First-principles data

## Hg3TaOF5 [P1, No. 1]
G₀W₀@r2SCAN results
calculated smallest vertical QP gap minus fundamental QP gap (G₀W₀ without e–h interaction): 0.05 eV

## Cs3LaI4Br2 [P-4]
G₀W₀@r2SCAN results
calculated smallest vertical QP gap minus fundamental QP gap (G₀W₀ without e–h interaction): 0.04 eV

## GeH2·NH3·H2O [P21]
G₀W₀@r2SCAN results
calculated smallest vertical QP gap minus fundamental QP gap (G₀W₀ without e–h interaction): 0.02 eV

## scheelite-type LiBiF4
G₀W₀@r2SCAN results
calculated smallest vertical QP gap minus fundamental QP gap (G₀W₀ without e–h interaction): 0.25 eV

## RbIO3 [R3m]
G₀W₀@r2SCAN results
calculated smallest vertical QP gap minus fundamental QP gap (G₀W₀ without e–h interaction): 0.00 eV

## KNa4Cl5 [I4/m, No. 87]
G₀W₀@r2SCAN results
calculated smallest vertical QP gap minus fundamental QP gap (G₀W₀ without e–h interaction): 0.00 eV

## NaPdPCl6 [P-1, No. 2]
G₀W₀@r2SCAN results
calculated smallest vertical QP gap minus fundamental QP gap (G₀W₀ without e–h interaction): 0.02 eV

## Na2TeO3 [P21/c, No. 14]
G₀W₀@r2SCAN results
calculated smallest vertical QP gap minus fundamental QP gap (G₀W₀ without e–h interaction): 0.05 eV

## Na2PdP2O7 [Imm2]
G₀W₀@r2SCAN results
calculated smallest vertical QP gap minus fundamental QP gap (G₀W₀ without e–h interaction): 0.20 eV

## LiAl7Si2N10 [P21, No. 4]
G₀W₀@r2SCAN results
calculated smallest vertical QP gap minus fundamental QP gap (G₀W₀ without e–h interaction): 0.17 eV

## ScInBr6 [R3, No. 146]
G₀W₀@r2SCAN results
calculated smallest vertical QP gap minus fundamental QP gap (G₀W₀ without e–h interaction): 0.00 eV

## Rb2WO4 [Fddd, No. 70]
G₀W₀@r2SCAN results
calculated smallest vertical QP gap minus fundamental QP gap (G₀W₀ without e–h interaction): 0.07 eV